DFT results

PBEsol+DMFT predicts that HfTaWMo in Cmm2, #35 has a maximum dynamically screened moment of a d shell in the paramagnetic state of 0.082 μ_B, a largest equal-time local magnetic moment of any d shell of 1.751 μ_B and a quasiparticle mass renormalisation of 1.024.

LDA (VWN) gives Mn2RuGa3 in P4/mmm, #123 a net magnetic moment μ of 0.88 μ_B/atom.

r2SCAN meta-GGA gives HfTa2NbC4 in Pmmm, #47 a volume of 11.4 Å³ per atom.

DFT (PBEsol) predicts that SrMg4Sc in F-43m, #216 has a softest optical mode frequency at q = 0 (negative if unstable) of 112.1 cm-1.

r2SCAN meta-GGA predicts that Ca4SeTe3 in R3m, #160 (remark: doubtful) has a mh* (harmonic average over directions) of 1.860 m_0.

r2SCAN meta-GGA gives BaAgSb in P-6m2, #187 a C44 of 19.72 GPa, a Poisson's ratio (Hill) of 0.249, an aggregate compressional wave velocity VP of 3.525 km s⁻¹, a transverse wave speed cT in a polycrystalline solid of 2.038 km s⁻¹ and a ΘD (elastic) of 212.1 K.

optB86b-vdW predicts that TaVAl in Imma, #74 has a density of states N(E) averaged over approximately EF ± 0.4 eV of 0.840 states/eV per atom.

DFT (PBEsol) gives NaBaSrO6I in F-43m, #216 an εs of 25.2.

HSE06 hybrid DFT gives Cd3SnSe4 in I-42m, #121 a softest optical mode frequency at q = 0 (negative if unstable) of 38.20 cm-1.

r2SCAN meta-GGA predicts that Na2CuRhCl6 in R3, #146 (remark: doubtful) has a mh* (harmonic average over directions) of 8.198 m_0.

r2SCAN+SOC gives LaAu2GeSi in I4mm, #107 a density of states N(E) averaged over approximately EF ± 0.2 eV of 0.273 states/eV per atom.

HSE06 hybrid DFT gives ScCu4Cd in F-43m, #216 a density of states N(E) averaged over approximately EF ± 0.2 eV of 0.378 states/eV per atom, an isotropic shear modulus μ (Hill approximation) of 51.56 GPa, a Hill Young's modulus EH of 133.2 GPa, a C11 of 165.2 GPa, a C12 of 77.50 GPa and a C44 of 57.45 GPa.

HSE06 hybrid DFT gives MgZnSe2 in P-4m2, #115 (+0.75% shear, axes [100] and [001]) a calculated lowest direct band-gap energy E_dir of 2.902 eV.

DFT (PBEsol) gives Ti4Si3Ge in C2/m, #12 a formation energy from the elements of -0.60 eV per atom.

PBEsol+DMFT predicts that CuGeF6 in P-1, #2 has a calculated energy band gap of 6.34 eV.

evGW0@r2SCAN predicts that Sr2YAgSe4 in P2/m (at 8 GPa) has a calculated lowest direct band-gap energy E_dir of 2.295 eV.